At the DFT (LDA) level, the ruthenium carbide Ru$_2$C in #58 shows a DOS near E$_F$ (about ±0.4 eV) of 0.916 states/eV per atom.